| crystal | space group | case | method | density of states within about 0.2 eV of the Fermi level [states/eV per atom] |
|---|---|---|---|---|
| CaPd2Si2 | I4/mmm | on the lattice of CaNi2Si2 | PBEsol | 0.532 |